r2SCAN predicts that the Si-Bi pair (Siᵢ–Bi(Si)) in Si (charge state +1, Cs symmetry) has an interatomic distance d_Si–Si from the defect Si, averaged over 3 adjacent Si atoms (single-k-point calculation, 64-site supercell) of 2.456 Å and a total spin moment m_spin of 0 μ_B.
HSE06 at r2SCAN's lattice predicts that antisite Si on the N sublattice (Si(N)) in beta-Si₃N₄ (space group P6₃/m) (-1 charge state, slightly distorted from Cs to C1 symmetry) has an average Si–Si bond length over 3 bonds to the defect Si of 2.156 Å.